We ran DFT-HSE06 on boron substituting for sulfur in Zr2PdS4 (I41/amd, no. 141) (1 in 16) (remark: doubtful: the moment doesn't fit the electron count, so bands are partly filled on this k-mesh) and found that its calculated energy of the lowest unoccupied state relative to the highest occupied state is 0.000 eV, its total spin magnetic moment of the cell is 1.5 μB and its maximum local spin moment is 0.226 μB. When a neutral vacancy on the gallium sublattice (site 7 of 8) in ordered GaTe0.5Se0.125S0.375 (Pm, no. 6) (32-atom cell) is calculated with rVV10, the calculated energy of the lowest unoccupied state relative to the highest occupied state is 0.000 eV.